Simulation summary

compound; space group; system; functional; result
CaMg8Al4; C2/m; V_Mg⁰ defect (12-fold site), 26-atom supercell, referenced to the pure elements; MACE-MPA-0 (machine-learned potential); formation energy 0.76 eV
Ga3Al4As7; Imm2; -; DFT (LDA); "computed widest gap near the Fermi level 1.124 eV; computed gap between filled and empty levels 1.124 eV"